Calculated properties

Crystal  Space group  Theory  ΔH_f [eV atom⁻¹]
Rb2NaScAt6  Fm-3m, no. 225  r2SCAN+rVV10  -1.28
Cs3Ag2YF9  P-3m1, no. 164  DFT (r2SCAN)  -2.83